[r2SCAN molecular dynamics] Si (silicon) [Fd-3m], recoil event initiated on the silicon sublattice, [0.72 1 0.27] recoil in a 144-atom cell at 0 K, 4-fold Si coordination, launched 24° from the vector to a bonded neighbour, initial line of flight passing 1.0 Å from the Si atom 2.1 Å ahead: peak kinetic energy of the most energetic secondary recoil for a primary recoil of 18.8 eV = 7.9 eV, peak kinetic energy of the most energetic secondary recoil for a primary recoil of 20.6 eV = 8.5 eV
[scalar-relativistic MP2] isolated neutral Kr–Ta atom pair, lowest-energy state found, with respect to the isolated atoms (remark: not checked against measurements; lacks spin-orbit coupling, which matters here): interatomic potential energy U(r) at r = 3 Å = 0.153 eV, interatomic potential energy U(r) at r = 3.25 Å = 0.063 eV, interatomic potential energy U(r) at r = 3.5 Å = 0.010 eV
[scalar-relativistic CCSD(T)] isolated neutral Mg–Ag atom pair, lowest state identified, atoms colliding head-on, vs. initial relative kinetic energy (remark: not checked against measurements): minimum interatomic separation R_min in a collision at 1000 eV = 0.514 Å, minimum interatomic separation R_min in a collision at 3000 eV = 0.344 Å
[B3LYP-D4/C-PCM with no outer waters] aqueous-phase [In(CH2N5)(CH3N5)(OH)(H2O)3]+, octahedral, singlet, ligand bound by 2 ring N, protonated at ring N; ligand, in any protonation state: 5-aminotetrazolate: bond distance d(O–H) for the H with the most positive atomic charge = 0.973 Å, zero point energy E_ZP = 542.5 kJ/mol, CN_In = 6
[r2SCAN molecular dynamics] bare W(100), one impact of a neutral 25 eV He atom, incident along the normal, on a line that passes 1.27 Å from W at the top and 1.01 Å from W 1.5 Å below the top, slab at 0 K, depths below the host's highest atom, negative above it (remark: one trajectory, not a mean): E_kin of the projectile at 12.4 fs = 9.78 eV, E_kin of the projectile at 13.7 fs = 0.62 eV, E_kin of the projectile at 19 fs = 11.25 eV, E_kin of the projectile at 23.5 fs = 20.31 eV, E_kin of the projectile at 27.6 fs = 21.21 eV, E_kin of the projectile at 31.7 fs = 21.42 eV
[DFT-PBEsol] rutile TiO2 with 1 Bi for Ti and 1 F for O in 8 formula units, lowest arrangement found, stress-free, space group Cm, the ideal rutile cell's axes a ≤ b (remark: the same calculation in r2SCAN+rVV10 missed its lab check; undoped rutile TiO2 comes out much too soft): soft-mode wavenumber along a = 204 cm⁻¹, frequency of the b-polarised soft phonon = 204 cm⁻¹, soft phonon frequency for polarization along c = 145 cm⁻¹, soft-mode fraction of the ionic dielectric constant along a = 0.40, relative contribution of the soft mode to the lattice dielectric constant along b = 0.40, c-axis soft-mode contribution normalized to the c-axis ionic dielectric constant = 0.11
[DD-r2SCAN] β-Ga2O3 [C2/m], vacancy of O next to interstitial H, on the O site with 3 Ga neighbours at a mean 1.91 Å, net spin 1 μB at charge +2 and 0 μB at charge +1, in a metastable form at charge +1 (remark: one charge is never the lowest (negative U); the pair isn't bound at some charges): (+2/+1) charge transition level above the VBM = 3.02 eV, (+2/+1) charge transition level below the CBM = 2.52 eV
[DFT-r2SCAN] MgO (magnesium oxide) [Fm-3m], (110) cleavage, interlayer spacing 1.48 Å at the cut, mixed Mg/O termination on both faces (remark: on a k-mesh that may miss the band edges): calculated E_g with the two halves rigidly pulled apart by 0.15 Å = 5.49 eV, calculated E_g with the two halves rigidly pulled apart by 0.3 Å = 5.16 eV, calculated E_g with the two halves rigidly pulled apart by 0.45 Å = 4.80 eV, calculated E_g with the two halves rigidly pulled apart by 0.56 Å = 4.54 eV, calculated E_g with the two halves rigidly pulled apart by 0.6 Å = 4.44 eV, calculated E_g with the two halves rigidly pulled apart by 0.8 Å = 3.97 eV
[r2SCAN+rVV10] a free-standing (011) film of 12 cation layers cut from polar orthorhombic (Pca21) HfO2, polar axis c, 1×2 cell, with 1 × (O²⁻ added on the positive face and O²⁻ taken off on the negative face) per 74 Å² cell (remark: not checked against measurements): mean nearest-neighbor cation–anion distance in cation layer 1 from the polarization's positive face = 2.068 Å, mean nearest-neighbor cation–anion distance in cation layer 2 from the polarization's positive face = 2.143 Å, mean nearest-neighbor cation–anion distance in cation layer 3 from the polarization's positive face = 2.143 Å, mean nearest-neighbor cation–anion distance in cation layer 4 from the polarization's positive face = 2.135 Å, mean nearest-neighbor cation–anion distance in cation layer 5 from the polarization's positive face = 2.131 Å, mean nearest-neighbor cation–anion distance in cation layer 6 from the polarization's positive face = 2.131 Å
[rev-vdW-DF2] H-elimination step cyclo[CCH(O)CH2CH2CHCHCH2CH2]* → cyclo[CCH(O)CH2CH2CCHCH2CH2]* + H* on an Ir(111) slab: r(C···H) of the scissile bond in the transition structure = 1.44 Å, rigid-slab imaginary frequency at the first-order saddle point, given as a positive number = 501 cm⁻¹, net adsorbate charge at the transition state from Bader analysis = -0.66 e, zero-point energy correction to the forward activation energy = -0.08 eV
[DFT-r2SCAN] interstitial O in amorphous In-Zn oxide (In:Zn = 5:1), at a site where it rests at charge 0 as a peroxide ion, with O bonded to In at 2.16 Å, In at 2.24 Å, and O bonded to In at 2.16 Å, In at 2.28 Å, Fermi level at the conduction band minimum, against ½O2 (remark: a learned potential made the glass; not checked against measurements, and a related check on crystals missed; one site in one model; includes a lasting rearrangement of the glass): formation energy in charge state -2 = -0.10 eV
[DLPNO-CCSD(T)/CBS//B3LYP-D4 plus ωB97M-V/SMD solvation] Si–C bond cleavage in the SiC or SiCO cluster model Si(OH)3-CH2SiH3 by HF in aqueous solution, 2 extra explicit H2O, [etchant] = 1 M, dissociative mechanism (remark: this method missed its lab check): complexation free energy at 25 °C (reactant complex minus separated reactants) = 25.5 kJ/mol, Gibbs energy of the first transition state relative to the separated reactants (Si-C breaks and 2 H transfers, 25 °C) = 170.5 kJ/mol, Gibbs energy of the reaction intermediate referenced to the infinitely separated reactants (after bond scission, with no group in its place, 25 °C) = 130.2 kJ/mol, TS2 free energy at 25 °C referenced to infinitely separated reactants (Si-F bond forming, 2 H transfers) = 151.4 kJ/mol, ΔG(separated reactants → product complex) at 25 °C = -86.5 kJ/mol
[HSE06-D3(BJ)//r2SCAN+rVV10 with a CCSD(T) cluster correction] OH-terminated SiO2(101) (α-cristobalite, single silanols, 4.9 OH nm⁻²), etch step (*CH2)(*O)2SiF + HF(g) + HF(g) → (*CH2)(*O)SiF2 + *OH + HF(g) (HF breaking the Si-O back bond, with a second HF as the proton's relay; CH2 in place of one of the site's O neighbours), periodic slab with a lateral area of 1.63 nm² (remark: not checked against measurements; a better way to the gas may need less): desorption energy of the gas-phase product = 0.48 eV
[HSE06 + Boltzmann transport with a constant mean free path] Nb2Be17 [R-3m], r2SCAN structure (remark: not checked against measurements): transverse ordinary magnetoresistance Δρ/ρ_0 (three-axis mean, B × mean free path = 100 T·nm) = 1.8 %, transverse ordinary magnetoresistance Δρ/ρ_0 (three-axis mean, B × mean free path = 1000 T·nm) = 44 %, orbital Δρ_∥/ρ_0 averaged over three axes at Bℓ = 100 T·nm = 1.2 %, orbital Δρ_∥/ρ_0 averaged over three axes at Bℓ = 1000 T·nm = 33 %
[RPBE//r2SCAN+rVV10] rearranged form of bare C54-TiSi2(001), after adsorbing 11.5 Cl per nm², removal of one surface atom as SiCl4(g), 1.57 nm² cell (remark: not checked against measurements; a rebuilt layer, which a real surface needn't reach; an upper bound): removal energy at the easiest site found, with any ligands taken from the surface = -0.03 eV
[r2SCAN+rVV10] a-Si3N4 surface at coverages of 4.3 nm⁻² for F and 4.3 nm⁻² for NH, reaction Hf(NMe2)4 → Hf(NMe2)3* + NMe2* (opening one of the surface's Si-N bonds; Hf(NMe2)4 = tetrakis(dimethylamido)hafnium), lateral cell area: 1.16 nm² (remark: its edge-sharing tetrahedra may be unusually reactive; one patch of a glass that a learned potential made; the slab has a lower form): d(Hf–N) of the new bond in the product = 2.07 Å, d(N–Si) of the new bond in the product = 1.71 Å